Computed values

wurtzite AlN [P63mc], B on Al's site next to Li on Al's site, charge 0, spin 1, about C1 symmetry, nucleus: Li with 4 N at 1.89 to 2.33 Å, part of the defect, 2.33 Å from the atom with the most spin
functional: r2SCAN on HSE06 geometries
⁷Li isotropic hyperfine coupling constant: -7.89 MHz
dipolar HFCC A_dip of ⁷Li (A∥ = A_iso + 2A_dip): -1.20 MHz
CQ(⁷Li): 0.41 MHz
local spin population from Voronoi analysis: 0.054 electrons

wurtzite GaN [No. 186], complex of an Al dopant on a Ga site and a Li dopant on a Ga site (Al_Ga–Li_Ga), charge 0, spin 1, about C1 symmetry, nucleus: Li with 4 N at 1.92 to 2.32 Å, part of the defect, 2.27 Å from the atom with the most spin
functional: HSE06
⁷Li isotropic hyperfine coupling constant: -6.67 MHz
dipolar HFCC A_dip of ⁷Li (A∥ = A_iso + 2A_dip): -1.47 MHz
CQ(⁷Li): 0.43 MHz
EFG asymmetry parameter η: 0.38
local spin population from Voronoi analysis: 0.057 electrons
s-projected spin magnetization within the atom's PAW sphere: -0.001 electrons

B1 MgO, Li dopant on a Mg site (Li_Mg), charge +1, spin 1, about Cs symmetry, nucleus: Li with 6 O at 1.96 to 2.31 Å, part of the defect, 2.31 Å from the atom with the most spin
functional: r2SCAN on HSE06 geometries
remark: HSE06, which gave the structure, may spread the hole too far
⁷Li isotropic hyperfine coupling constant: -3.02 MHz
dipolar HFCC A_dip of ⁷Li (A∥ = A_iso + 2A_dip): 0.38 MHz
CQ(⁷Li): -0.07 MHz
local spin population from Voronoi analysis: -0.003 electrons